{"formula": "HZO (HfZrO₄)", "sg": "Pc, #7", "case": "Cu_{Hf} defect, polar orthorhombic phase, Hf and Zr in alternate (001) planes, charge -1, spin 1, about C1 symmetry, nucleus: Cu with 5 O at 1.93 to 2.09 Å, part of the defect and with the most spin", "xc": "r²SCAN on HSE06 geometries", "remark": "transition-metal guests' couplings missed their lab check; much of the isotropic part may be the PAW potential's error; the orbital term is left out, and may be large", "⁶³Cu isotropic hyperfine constant [MHz]": -235}
{"formula": "α-quartz SiO2", "sg": "P3221", "case": "C on O's site next to interstitial Cu, charge 0, spin 1/2, about C1 symmetry, nucleus: Cu with 1 C at 1.82 Å and 1 O at 1.94 Å, part of the defect, 1.82 Å from the atom with the most spin", "xc": "DD-PBE0 on HSE06 geometries", "remark": "transition-metal guests' couplings missed their lab check; much of the isotropic part may be the PAW potential's error; the orbital term is left out, and may be large", "⁶³Cu isotropic hyperfine constant [MHz]": -178}
{"formula": "alpha-Al2O3", "sg": "R-3c", "case": "Cu on Al's site, charge 0, spin 1, about C3 symmetry, nucleus: Cu with 6 O at 1.93 to 2.00 Å, part of the defect and with the most spin", "xc": "r²SCAN on HSE06 geometries", "remark": "transition-metal guests' couplings missed their lab check; much of the isotropic part may be the PAW potential's error; the orbital term is left out, and may be large", "⁶³Cu isotropic hyperfine constant [MHz]": -248}
{"formula": "gallium nitride (GaN)", "case": "Cu_{Ga} defect, charge -1, spin 1/2, about Cs symmetry, nucleus: Cu with 4 N at 1.96 to 2.05 Å, part of the defect and with the most spin", "xc": "DD-PBE0 on HSE06 geometries", "remark": "transition-metal guests' couplings missed their lab check; much of the isotropic part may be the PAW potential's error; the orbital term is left out, and may be large", "⁶³Cu isotropic hyperfine constant [MHz]": -193}
{"formula": "wurtzite ZnO", "sg": "P63mc", "case": "Cu on Zn's site next to interstitial H, charge +1, spin 1/2, about Cs symmetry, nucleus: Cu with 3 O at 1.84 to 1.90 Å and 1 H at 1.99 Å, part of the defect and with the most spin", "xc": "PBEsol on HSE06 geometries", "remark": "transition-metal guests' couplings missed their lab check; much of the isotropic part may be the PAW potential's error; the orbital term is left out, and may be large", "⁶³Cu isotropic hyperfine constant [MHz]": -94.8}
{"formula": "zinc blende SiGe", "sg": "F-43m, #216", "case": "Cuᵢ defect, an ordered alloy, charge 0, spin 1/2, about Td symmetry, nucleus: Cu with 4 Si at 2.45 Å and 6 Ge at 2.80 to 2.81 Å, part of the defect and with the most spin", "xc": "DD-PBE0 on HSE06 geometries", "remark": "transition-metal guests' couplings missed their lab check; probably depends on the cell's size", "⁶³Cu isotropic hyperfine constant [MHz]": 1707, "anisotropic part (A∥ − A_iso)/2 of the ⁶³Cu hyperfine interaction [MHz]": 0.00}
{"formula": "4H-silicon carbide", "case": "Cu_{Si} defect, 4H polytype, charge 0, spin 3/2, on the hexagonal site of Si, about C3v symmetry, nucleus: Cu with 4 C at 2.01 to 2.02 Å, part of the defect and with the most spin", "xc": "DD-PBE0 on HSE06 geometries", "remark": "transition-metal guests' couplings missed their lab check; much of the isotropic part may be the PAW potential's error; the orbital term is left out, and may be large", "⁶³Cu isotropic hyperfine constant [MHz]": -131}
{"formula": "rutile TiO2", "sg": "P42/mnm", "case": "Cu on Ti's site, charge 0, spin 3/2, about C1 symmetry, nucleus: Cu with 6 O at 1.96 to 1.99 Å, part of the defect and with the most spin", "xc": "HSE06", "remark": "transition-metal guests' couplings missed their lab check; a lower, rearranged state exists; much of the isotropic part may be the PAW potential's error; the orbital term is left out, and may be large", "⁶³Cu isotropic hyperfine constant [MHz]": -200}
{"formula": "monoclinic hafnia", "case": "Cu_{Hf} defect, charge 0, spin 1/2, about C1 symmetry, nucleus: Cu with 4 O at 1.81 to 1.89 Å, part of the defect, 3.06 Å from the atom with the most spin", "xc": "DD-PBE0 on HSE06 geometries", "remark": "transition-metal guests' couplings missed their lab check; a lower, rearranged state exists", "⁶³Cu isotropic hyperfine constant [MHz]": -4.59, "anisotropic part (A∥ − A_iso)/2 of the ⁶³Cu hyperfine interaction [MHz]": 2.28}
{"formula": "monoclinic gallium(III) oxide", "case": "Cu_{Ga} defect, charge +1, spin 3/2, on the Ga site with 6 O at a mean 2.00 Å, about Cs symmetry, nucleus: Cu with 6 O at 1.94 to 2.03 Å, part of the defect and with the most spin", "xc": "r²SCAN on HSE06 geometries", "remark": "transition-metal guests' couplings missed their lab check; much of the isotropic part may be the PAW potential's error; the orbital term is left out, and may be large", "⁶³Cu isotropic hyperfine constant [MHz]": -176}
{"formula": "cubic diamond (carbon)", "case": "Cu_{C} defect, charge +1, spin 1, about C3v symmetry, nucleus: Cu with 7 C at 1.79 to 2.48 Å, part of the defect and with the most spin", "xc": "PBEsol on HSE06 geometries", "remark": "transition-metal guests' couplings missed their lab check; much of the isotropic part may be the PAW potential's error; the orbital term is left out, and may be large", "⁶³Cu isotropic hyperfine constant [MHz]": -41.6}
{"formula": "bixbyite indium(III) oxide", "case": "Cu_{In} defect, charge 0, spin 1, on the In site with 6 O at a mean 2.18 Å, about S6 symmetry, nucleus: Cu with 6 O at 2.05 to 2.06 Å, part of the defect and with the most spin", "xc": "PBEsol on HSE06 geometries", "remark": "transition-metal guests' couplings missed their lab check; much of the isotropic part may be the PAW potential's error; the orbital term is left out, and may be large", "⁶³Cu isotropic hyperfine constant [MHz]": -184}
{"formula": "silicon (Si)", "case": "Cu_{Si} defect, charge -2, spin 1/2, about Cs symmetry, nucleus: Cu with 4 Si at 2.27 to 2.31 Å, part of the defect, 2.31 Å from the atom with the most spin", "xc": "HSE06", "remark": "transition-metal guests' couplings missed their lab check; much of the isotropic part may be the PAW potential's error; the orbital term is left out, and may be large", "⁶³Cu isotropic hyperfine constant [MHz]": -41.6}